DFT results

Formula; Space group; Method; Remark; Formation enthalpy [eV/atom]
Ba2SiSSe3; P21/m; PBEsol; -; -1.52
Eu2CN2Cl2; C2/m; r2SCAN; -; -1.79
NaBaP; F-43m; r2SCAN; -; -0.94
ZnTaNi2; P4/mmm; AM05; -; -0.25
Ge2ZrSnO6; P4/mmm; LDA; -; -1.85
Be2GeSiAs4; P1; r2SCAN; -; -0.24
Sc6Ag2Ga3Sn; I4mm; LDA; doubtful: it includes the strain energy of another functional's geometry; -0.53
BaCu2SiTe4; I222; r2SCAN; -; -0.57
KNdSe2; R-3m; SevenNet-0 (machine-learned potential); not the ground state; -1.77
Zr3MnPd4; P4/mmm; PBEsol; -; -0.57
Sn3Ge12C; P3m1; HSE06; doubtful: it includes the strain energy of another functional's geometry; 0.28
Fe2PtAl3; P4/mmm; HSE06; doubtful: it includes the strain energy of another functional's geometry; -0.31
Ga6N3As2Sb; Cm; optB88-vdW; doubtful: it includes the strain energy of another functional's geometry; -0.21
CuInSn2O6; R3; MACE-MPA-0 (machine-learned potential); -; -1.50
Hf4B3C; Pm-3m; MS2; doubtful: it includes the strain energy of another functional's geometry; -0.50
BePb4SSe4; I4/m; PET-MAD-S 1.6 (machine-learned potential); -; -0.55